DFT results

Compound & Symmetry & System & Functional & Curie temperature by the fit to orders in HSE06 [K] \\
\hline
spinel magnesium thiochromite & - & - & HSE06 fit to orders, Monte Carlo & 105 \\
MnNiTb$_2$O$_6$ & #14 & transition: Curie & HSE06 fit to orders, Monte Carlo & 115 \\